First-principles data

DFT-r2SCAN gives the 12 O atoms (those within 4 Å of the defect) at an O vacancy (charge 0; the missing O was bonded to 3 In and 1 Zn; nearest metals Zn at 1.8 Å, In at 2.0 Å, In at 2.5 Å, In at 2.7 Å and Zn at 2.8 Å) in amorphous indium zinc oxide with an atomic In:Zn ratio of 1:1 (remark: not checked against measurements; a learned potential made the glass) an average O 1s XPS binding-energy shift (initial-state approximation, referenced to the same atoms without the defect) of 0.03 eV.